Calculated properties

1. monoclinic lead cobalt tungstate (Pb2CoWO6) (space group C2/m, monoclinic), gap: HSE06, wavelength: 248, period: 100, width: 30, height: 150: an index that was given by hand (remark: with an index that was given by hand) polarization extinction ratio (PER) of the wire grid at 248 nm 34.3 dB, pass-axis transmittance of the wire grid at 248 nm 44 %, thin-film refractive index (n) at λ = 248 nm 2.71, extinction coefficient k of the film at 248 nm 1.25
2. monoclinic W3Ni2MgO12 (space group P2/c, monoclinic): Meep, on r2SCAN+U with the gap of HSE06 polarization extinction ratio (PER) of the wire grid at 248 nm 16.0 dB, pass-axis transmittance of the wire grid at 248 nm 52 %